DFT results

[harmonic transition-state theory on optB88-vdW//rev-vdW-DF2] the reaction CH2C(C)CH2* + O* → CH2C(C)CH* + OH* on Mo(111) (remark: the same calculation in rev-vdW-DF2 missed its lab check on barriers): log10(kf/s⁻¹) at 200 °C, per site at unit coverages = 3.9, log10(kf/s⁻¹) at 300 °C, per site at unit coverages = 5.4, log10(kf/s⁻¹) at 400 °C, per site at unit coverages = 6.5, lg(k_rev/s⁻¹) at 300 °C, site-normalised, unit coverages = 7.1
[harmonic transition-state theory on r2SCAN+rVV10//rev-vdW-DF2] *CHNH2 → *CNH2 + *H on Mo3Si(110) (Si-terminated) (remark: the same calculation in rev-vdW-DF2 missed its lab check on barriers): 200 °C forward rate constant, log10(k/s⁻¹) = 3.2, 300 °C forward rate constant, log10(k/s⁻¹) = 5.0, 400 °C forward rate constant, log10(k/s⁻¹) = 6.3, lg(k_rev/s⁻¹) at 300 °C, site-normalised, unit coverages = 9.4